Crystal  Symmetry  System  Method  Result
delta-Pd2Al3  P-3m1  (11-20) surface, 4.2 Å film  GGA-PBEsol  N(E) within ~0.2 eV of EF 0.621 states/eV per atom
ScInS2  R-3m  (11-20) surface, 5.5 Å film  TASK  ionisation energy 4.32 eV